Computed values

Crystal & Symmetry & Case & Theory & Remark & Result \\
\hline
C32H22O2 & P21/c & at 2 GPa & rVV10 & - & hole eff. mass (directional harmonic avg.) 0.628 m₀ \\
C17H13F3O5S & P-1 & at p = 0.5 GPa & HSE06+D3(BJ) & doubtful: the cell isn't fully relaxed & lowest zone-centre optic mode frequency (negative when imaginary) 32.46 cm^-1 \\